Computed values

Compound; Symmetry; System; Method; Remark; Result
TaN; Fm-3m; free-standing [100] NW (diameter 0.99 nm), 32 atoms per unit cell, composition Ta16N16; r2SCAN meta-GGA; "not checked against measurements; magnetic here, unlike the bulk, perhaps spuriously"; "E − E_bulk per atom at 0 K 0.366 eV atom⁻¹; surface excess energy based on nominal area at 0 K 1.37 J m⁻²"
TiSi2; Cmcm; free-standing (001) slab, 0.71 nm thick,, 4-layer slab; PBEsol on rescaled r2SCAN geometries; not checked against measurements; "E − E_bulk per atom at 0 K 0.461 eV atom⁻¹; surface excess energy based on nominal area at 0 K 1.88 J m⁻²"
TaC; Fm-3m; free-standing (110) slab, 0.63 nm thick,, 4-layer slab; PBEsol on rescaled r2SCAN geometries; not checked against measurements; "E − E_bulk per atom at 0 K 0.788 eV atom⁻¹; surface excess energy based on nominal area at 0 K 3.62 J m⁻²"
NiSi; Pnma; free-standing [010] NW (diameter 2.04 nm), 92 atoms per unit cell, composition Ni46Si46; PBEsol on rescaled r2SCAN geometries; not checked against measurements; "E − E_bulk per atom at 0 K 0.336 eV atom⁻¹; surface excess energy based on nominal area at 0 K 2.33 J m⁻²"
Ru2Si; Pnma; free-standing [100] NW (diameter 0.61 nm), 12 atoms per unit cell, composition Ru8Si4; RPBE on rescaled r2SCAN geometries; not checked against measurements; "E − E_bulk per atom at 0 K 1.272 eV atom⁻¹; surface excess energy based on nominal area at 0 K 2.35 J m⁻²"
Al3Pt2; P-3m1; free-standing [0001] NW (diameter 0.97 nm), 24 atoms per unit cell, composition Al14Pt10; RPBE on rescaled r2SCAN geometries; not checked against measurements; "excess energy with respect to bulk at 0 K with metallic platinum as the reference for surplus atoms 0.526 eV atom⁻¹; excess energy per unit nominal surface area at 0 K with metallic platinum as the reference for surplus atoms 1.25 J m⁻²"
Ta2Si; I4/mcm; free-standing 0.39 nm thick (101) film, 6 atomic layers, both faces Ta-terminated and cut 0.34 Å above the next Si layer; r2SCAN meta-GGA; not checked against measurements; "E − E_bulk per atom at 0 K 1.325 eV atom⁻¹; surface excess energy based on nominal area at 0 K 2.59 J m⁻²"
Al3Pd2; P-3m1; free-standing (10-10) slab, 1.9 nm thick,, 16 atomic planes, top and bottom surfaces terminated by aluminum; RPBE on rescaled r2SCAN geometries; not checked against measurements; "excess energy with respect to bulk at 0 K with metallic aluminum as the reference for surplus atoms 0.130 eV atom⁻¹; excess energy per unit nominal surface area at 0 K with metallic aluminum as the reference for surplus atoms 1.21 J m⁻²"
AlOs; Pm-3m; free-standing [111] NW (diameter 0.57 nm), 10 atoms per unit cell, composition Al5Os5; r2SCAN meta-GGA; "not checked against measurements; partly reconstructed from the ideal cut; magnetic here, unlike the bulk, perhaps spuriously"; "E − E_bulk per atom at 0 K 1.650 eV atom⁻¹; surface excess energy based on nominal area at 0 K 2.82 J m⁻²"
Cu2Al3; P-3m1; free-standing 2 nm thick (0001) film, 20 atomic layers, both faces Al-terminated and cut 0.95 Å above the next Cu layer; RPBE on rescaled r2SCAN geometries; "not checked against measurements; run without spin, though it may be magnetic"; "E − E_bulk per atom at 0 K 0.096 eV atom⁻¹; surface excess energy based on nominal area at 0 K 1.02 J m⁻²"
NbAs; I41md; free-standing (112) slab, 1.81 nm thick,, asymmetric slab of 16 atomic layers, Nb-terminated top surface; RPBE on rescaled r2SCAN geometries; not checked against measurements; "E − E_bulk per atom at 0 K 0.195 eV atom⁻¹; surface excess energy based on nominal area at 0 K 1.57 J m⁻²"
Al2Au; Fm-3m; free-standing [100] NW (diameter 0.96 nm), 24 atoms per unit cell, composition Al16Au8; r2SCAN meta-GGA; not checked against measurements; "E − E_bulk per atom at 0 K 0.705 eV atom⁻¹; surface excess energy based on nominal area at 0 K 1.50 J m⁻²"
Mo3Si; Pm-3n; free-standing 0.92 nm thick (100) film, 7 atomic layers, both faces Mo/Si-terminated; r2SCAN meta-GGA; not checked against measurements; "formation energy per atom relative to the bulk compound at 0 K (chemical potential of excess atoms taken from silicon in the diamond structure) 0.484 eV atom⁻¹; excess energy normalized by nominal surface area (T = 0 K, extra atoms referred to diamond-phase Si) 2.43 J m⁻²"
AlNb3; Pm-3n; free-standing [111] NW (diameter 0.45 nm), 8 atoms per unit cell, composition Al2Nb6; PBEsol on rescaled r2SCAN geometries; "not checked against measurements; partly reconstructed from the ideal cut"; "E − E_bulk per atom at 0 K 2.418 eV atom⁻¹; surface excess energy based on nominal area at 0 K 2.49 J m⁻²"
Al3Ir; P63/mmc; free-standing 0.85 nm thick (11-20) film, 4 atomic layers; r2SCAN meta-GGA; not checked against measurements; "E − E_bulk per atom at 0 K 0.316 eV atom⁻¹; surface excess energy based on nominal area at 0 K 1.42 J m⁻²"
WC; P-6m2; free-standing [0001] NW (diameter 0.43 nm), 4 atoms per unit cell, composition W2C2; r2SCAN meta-GGA; "not checked against measurements; partly reconstructed from the ideal cut; magnetic here, unlike the bulk, perhaps spuriously"; "E − E_bulk per atom at 0 K 2.634 eV atom⁻¹; surface excess energy based on nominal area at 0 K 4.37 J m⁻²"
OsSi; Pm-3m; free-standing [110] NW (diameter 0.48 nm), 6 atoms per unit cell, composition Os3Si3; RPBE on rescaled r2SCAN geometries; "not checked against measurements; partly reconstructed from the ideal cut"; "E − E_bulk per atom at 0 K 1.520 eV atom⁻¹; surface excess energy based on nominal area at 0 K 2.27 J m⁻²"
IrSi; Pnma; free-standing (101) slab, 1.25 nm thick,, 18-atomic-layer slab, Ir-terminated on both sides, unrelaxed spacing of 0.21 Å to the subsurface Si layer; r2SCAN meta-GGA; "not checked against measurements; magnetic here, unlike the bulk, perhaps spuriously"; "E − E_bulk per atom at 0 K 0.341 eV atom⁻¹; surface excess energy based on nominal area at 0 K 2.40 J m⁻²"
AlSc; Pm-3m; free-standing [110] NW (diameter 0.45 nm), 4 atoms per unit cell, composition Al2Sc2; PBEsol on rescaled r2SCAN geometries; not checked against measurements; "E − E_bulk per atom at 0 K 1.897 eV atom⁻¹; surface excess energy based on nominal area at 0 K 1.82 J m⁻²"
Au; Fm-3m; free-standing 2.05 nm diameter [110] nanowire, 55 atoms per repeat; RPBE on rescaled r2SCAN geometries; not checked against measurements; "E − E_bulk per atom at 0 K 0.130 eV atom⁻¹; surface excess energy based on nominal area at 0 K 0.59 J m⁻²"
Ti; P63/mmc; free-standing 0.93 nm thick (0001) film, 4 atomic layers; r2SCAN meta-GGA; "not checked against measurements; the relaxation wasn't fully converged; magnetic here, unlike the bulk, perhaps spuriously"; "E − E_bulk per atom at 0 K 0.461 eV atom⁻¹; surface excess energy based on nominal area at 0 K 1.98 J m⁻²"
ScAl2; Fd-3m; free-standing [110] NW (diameter 0.8 nm), 15 atoms per unit cell, composition Al10Sc5; r2SCAN meta-GGA; "not checked against measurements; magnetic here, unlike the bulk, perhaps spuriously"; "E − E_bulk per atom at 0 K 0.929 eV atom⁻¹; surface excess energy based on nominal area at 0 K 1.66 J m⁻²"
Al3Ru2; I4/mmm; free-standing (110) slab, 1.31 nm thick,, 6-layer slab; PBEsol on rescaled r2SCAN geometries; not checked against measurements; "E − E_bulk per atom at 0 K 0.295 eV atom⁻¹; surface excess energy based on nominal area at 0 K 2.29 J m⁻²"
TiAl3; I4/mmm; free-standing [001] NW (diameter 0.43 nm), D022, Al6Ti2 per repeat unit, i.e. 8 atoms; PBEsol on rescaled r2SCAN geometries; "not checked against measurements; partly reconstructed from the ideal cut"; "E − E_bulk per atom at 0 K 1.954 eV atom⁻¹; surface excess energy based on nominal area at 0 K 2.17 J m⁻²"